Calculated properties

formula & symmetry & theory & result \\
\hline
Ti2PdPt3 & Cmmm & r²SCAN & quadrupole coupling size (Pd) 71.2 MHz; highest NQR line (Pd) 20.6 MHz \\
BaYb2CoO5 & Pnma & r²SCAN+U & quadrupole coupling size (Co) 86.6 MHz; highest NQR line (Co) 17.6 MHz \\